r²SCAN-D4//ωB97X-D3(BJ) gives the gas-phase dissociative electron attachment e⁻ + SnH3Me → SnH3 + CH3⁻ (remark: not checked against measurements) a thermochemical threshold energy at 0 K of 2.79 eV.
r²SCAN-D4//ωB97X-D3(BJ) predicts that the electron-impact fragmentation of SnCl2(CO) gas into the anion SnCl2⁻ and the cation CO⁺ (remark: not checked against measurements) has a thermochemical threshold energy at 0 K of 12.38 eV.
PBE0-D3(BJ)//ωB97X-D3(BJ) gives the gas-phase dissociative ionization e⁻ + AlMe3(NCMe) → AlMe3⁺ + MeCN + 2 e⁻ (NCMe: acetonitrile) (remark: not checked against measurements) a thermochemical threshold energy at 0 K of 9.49 eV.
B2GP-PLYP-D3(BJ)//ωB97X-D3(BJ) gives dissociative electron attachment to gas-phase MoSCl3 yielding S⁻ and MoCl3 (remark: not checked against measurements) a thermochemical threshold energy at 0 K of 2.42 eV.
PBE0-D3(BJ)//ωB97X-D3(BJ) gives the gas-phase dissociative ionization e⁻ + Si(NEt2)2 → Si(NEt2) + NEt2⁺ (rearranged) + 2 e⁻ (remark: not checked against measurements) a thermochemical threshold energy at 0 K of 8.47 eV.
ωB97M-V//ωB97X-D3(BJ) gives the gas-phase dissociative ionization e⁻ + Pd(allyl)F → PdF + allyl⁺ + 2 e⁻ (remark: not checked against measurements; unsure, as CCSD(T) disagrees) a thermochemical threshold energy at 0 K of 10.54 eV.
B2GP-PLYP-D3(BJ)//ωB97X-D3(BJ) gives the gas-phase dissociative ionization e⁻ + c-C4F8O → C4F7O (SMILES F[C]1OC(F)(F)C(F)(F)C1(F)F) + F⁺ + 2 e⁻ (parent molecule: octafluorotetrahydrofuran) (remark: this method's mean absolute error is over its lab check's limit) a thermochemical threshold energy at 0 K of 22.44 eV.
r²SCAN-D4//ωB97X-D3(BJ) gives the Zr⁺ + F⁻ ion-pair channel in gas-phase electron–ZrF collisions (remark: not checked against measurements; a ground state's spin is unsure; an atom's spin-orbit lowering may be too small) a thermochemical threshold energy at 0 K of 9.56 eV.
B2GP-PLYP-D3(BJ)//ωB97X-D3(BJ) gives the gas-phase dissociative ionization e⁻ + InH(OiPr) → InH⁺ + OiPr + 2 e⁻ (remark: not checked against measurements) a thermochemical threshold energy at 0 K of 9.90 eV.
r²SCAN-D4//ωB97X-D3(BJ) gives the gas-phase dissociative electron attachment e⁻ + SiFBr2 → SiBr2 + F⁻ (remark: not checked against measurements) a thermochemical threshold energy at 0 K of 1.59 eV.
B2GP-PLYP-D3(BJ)//ωB97X-D3(BJ) predicts that the gas-phase dissociative electron attachment e⁻ + n-C4F9 → CF3CF2CF2CF + F⁻ (parent molecule: nonafluorobutyl radical) (remark: not checked against measurements) has a thermochemical threshold energy at 0 K of 1.43 eV.
r²SCAN-D4//ωB97X-D3(BJ) gives the gas-phase dissociative electron attachment e⁻ + Mo(EtCp)2H2 → Mo(EtCp)H2 + EtCp⁻ (remark: not checked against measurements) a thermochemical threshold energy at 0 K of 3.15 eV.